[PBEsol on r2SCAN+rVV10 geometries] Y in place of Hf paired with a vacancy of O at the 180° domain wall on (010) in polar orthorhombic (Pca21) HfO2, with the tetragonal pattern kept and the polar layers in register, charge +1, defect at (0, 0, 0) and (-0.25, -0.25, 0.25) of the non-polar parent's cell, 3-fold O site, one defect per 53 Å² of wall, wall moving with oxygen staying in its cation tetrahedron (remark: not checked against measurements): pristine-wall migration barrier for the same area of wall = 0.234 eV
[r2SCAN+rVV10] Y in place of Hf paired with a vacancy of O at the 180° domain wall on (010) in polar orthorhombic (Pca21) Hf0.5Zr0.5O2, with the tetragonal pattern kept and the polar layers in register, cations ordered in planes that alternate along c, charge +1, defect at (0, 0, 0) and (-0.25, -0.25, 0.25) of the non-polar parent's cell, 3-fold O site, one defect per 53 Å² of wall, wall moving with oxygen staying in its cation tetrahedron (remark: not checked against measurements): pristine-wall migration barrier for the same area of wall = 0.141 eV
[r2SCAN+rVV10] a vacancy of O at the 180° domain wall on (010) in polar orthorhombic (Pca21) Hf0.5Zr0.5O2, with the tetragonal pattern kept and the polar layers in register, cations ordered in planes that alternate along c, charge +1, defect at (0.25, 0.75, 0.25) of the non-polar parent's cell, 3-fold O site, one defect per 53 Å² of wall, wall moving with oxygen staying in its cation tetrahedron (remark: not checked against measurements): pristine-wall migration barrier for the same area of wall = 0.141 eV
[r2SCAN on r2SCAN+rVV10 geometries] wurtzite AlN with Si replacing Al at the 180° domain wall on (10-10), IDB*-type inversion domain wall (zigzag), defect in the +1 charge state, areal defect density 1/93 Å⁻², flat-wall migration (remark: not checked against measurements): pristine-wall migration barrier for the same area of wall = 3.110 eV
[PBEsol on r2SCAN+rVV10 geometries] (Y_Zr, V_O) defect pair at the 180° domain wall parallel to (010) in the polar orthorhombic Pca2₁ phase of ZrO2, opposite sign of tetragonal distortion in the two domains, no polar-layer offset, local Pbca structure, defect of charge +1 at fractional coordinates (0, 0, 0) and (-0.25, -0.25, 0.25) of the paraelectric parent, 3-coordinated oxygen site, wall area 54 Å² per defect, oxygen crosses the cation plane as the wall moves (remark: not checked against measurements): pristine-wall migration barrier for the same area of wall = 0.650 eV
[r2SCAN+rVV10] wurtzite AlN with Sn replacing Al at the 180° domain wall on (11-20), armchair inversion domain wall, charge state q = +1, areal defect density 1/(107 Å²), flat-wall motion (remark: not checked against measurements): pristine-wall migration barrier for the same area of wall = 2.042 eV
[PBEsol on r2SCAN+rVV10 geometries] oxygen vacancy located in the (10-10) 180° domain wall of wurtzite-structure ZnO, IDB*-type inversion domain wall (zigzag), defect in the +2 charge state, areal defect density 1/101 Å⁻², flat-wall migration (remark: not checked against measurements): pristine-wall migration barrier for the same area of wall = 1.460 eV
[LDA on r2SCAN+rVV10 geometries] La in place of Hf paired with a vacancy of O at the 180° domain wall on (010) in polar orthorhombic (Pca21) HfO2, with the tetragonal pattern reversed and the polar layers in register, which is locally Pbca, charge +1, defect at (0, 0, 0) and (0.25, -0.25, 0.25) of the non-polar parent's cell, 3-fold O site, one defect per 53 Å² of wall, wall moving with oxygen staying in its cation tetrahedron (remark: not checked against measurements): pristine-wall migration barrier for the same area of wall = 1.975 eV